Simulation summary

## rhombohedral Sr₆YAl(BO₃)₆ [R-3], Co substituting for Y
r²SCAN with HSE06 band edges results
remark: further charges may be stable
zero-phonon line (ZPL) for electron capture at q = 0: 4.36 eV
reorganization energy for electron capture by the q = 0 defect: 1.15 eV
mean phonon energy ħω for electron capture at q = 0: 84 meV
lower bound to the Huang-Rhys S factor for electron capture at a centre in charge state 0: 13.8
classical activation energy for non-radiative electron capture by a centre of charge 0: 2.23 eV
peak photon energy emitted if electron capture by the 0 charge state is radiative: 3.20 eV